DFT results

When N diffusion along the coincidence interface of Mo(110) with N-terminated WC-type TaN(0001) (15:14 coincidence cell, rotation angle 0.4°, TaN strained by 1.4% and -0.7%) is calculated with r2SCAN (remark: this method missed its lab check; an idealized interface), the activation energy for migration of interstitial N along [-111] is 2.43 eV and the activation energy for migration of interstitial N along [1-12] is 2.43 eV.